Computed values

[DFT-r2SCAN] trigonal SrRuTeO6 in P312: heat of formation = -1.77 eV/atom
[SCAN+rVV10] tetragonal Hf4ZrBN4 in I4/m: heat of formation = -1.81 eV/atom
[DFT-PBEsol] orthorhombic Y5HfZn6 in Immm: heat of formation = -0.31 eV/atom
[DFT-PBEsol] orthorhombic MgSnBi2 in Pmmn: heat of formation = -0.06 eV/atom
[PET-MAD-S 1.6 (machine-learned potential)] tetragonal Sr2ZnF6 in I4/mmm: heat of formation = -3.64 eV/atom
[rev-vdW-DF2] monoclinic SbAlBr6 in C2/m: heat of formation = -1.10 eV/atom
[PET-OMat-S (machine-learned potential)] Ga4B2N4AsP in Cm: heat of formation = -0.34 eV/atom
[PET-OMat-S (machine-learned potential)] monoclinic Mg3CdHf4Au6 in Pm: heat of formation = -0.39 eV/atom
[r²SCAN+rVV10] hexagonal HfSSe in P6_3mc (remark: doubtful: it includes the strain energy of another functional's geometry): heat of formation = -1.50 eV/atom
[r²SCAN+rVV10] Hf2Pt2Se5Te3 in Pm (remark: doubtful: it includes the strain energy of another functional's geometry): heat of formation = -0.80 eV/atom
[PET-OMat-S (machine-learned potential)] tetragonal Mo3Pt12Al in P4/mmm: heat of formation = -0.30 eV/atom
[PET-OMat-S (machine-learned potential)] Ag2ZnSnS4 in P-42c: heat of formation = -0.40 eV/atom
[SevenNet-0 (machine-learned potential)] orthorhombic Pd4Ag2Hg in Immm: heat of formation = -0.09 eV/atom
[DFT-PBEsol] hexagonal EuCuAs in P-62m: heat of formation = -0.78 eV/atom
[AM05] monoclinic PbZn4S2Te3 in Cm (remark: doubtful: it includes the strain energy of another functional's geometry): heat of formation = -0.36 eV/atom
[MACE-MPA-0 (machine-learned potential)] HfPdAgAl in P-42m: heat of formation = -0.48 eV/atom